Computed values

Cs$_{2}$I$_{3}$Rb (P$\bar{3}$m1) by HSEsol → V/N 44.8 Å^3/atom
BIrMg (P6$_{2}$22), element: Mg by PET-MAD, harmonic (on a structure that the potential relaxed and DFT didn't) → wavenumber of the lowest-lying q = 0 optical phonon computed with an ML potential (negative for an unstable mode) -6 1/cm, highest zone-centre mode wavenumber from an ML force field neglecting LO/TO splitting 694 1/cm, MLIP-predicted frequency of the softest cell-doubling mode (negative for an unstable mode) -8 1/cm, MLIP minimum phonon frequency ω$_{min}$ (negative if imaginary, otherwise 0) -8 1/cm, upper limit of the phonon spectrum predicted by an ML potential 718 1/cm
NaClO2 (C2/c) by GGA-PBE → V/N 16.3 Å^3/atom
TlLuO2 (R-3m) by r²SCAN → V/N 16.2 Å^3/atom
Cl$_{6}$Cu$_{2}$Ti (P$\bar{3}$) by r²SCAN → volumetric mass density 3.15 g/cm^3, cohesive energy 3.52 eV per atom
Ca$_{3}$O$_{6}$W (R3), gap: HSE06 by the Bethe-Salpeter equation (on r²SCAN's bands, from HSE06's gap) → optical gap (first bright exciton, based on the HSE06 fundamental gap) 4.01 eV
H$_{3}$PS (P$\bar{1}$) by r²SCAN+D4 → volumetric mass density 1.49 g/cm^3, energy relative to competing phases 48 meV atom⁻¹
As$_{2}$LaLiPt (P4/nmm) by HSE → calculated bandgap 0.00 eV
Sr2NiIrO6 (Fm-3m) by r²SCAN → calculated minimum vertical gap between the valence and conduction bands 0.89 eV
BrF$_{4}$Li (P4$_{2}$/m) by r²SCAN → formation energy -1.66 eV per atom
HgP$_{2}$ (Pna2$_{1}$) by HSE → calculated bandgap 1.98 eV
ScAsO4 (I41/a) by r²SCAN → volumetric mass density 4.93 g/cm^3, energy relative to competing phases 9 meV atom⁻¹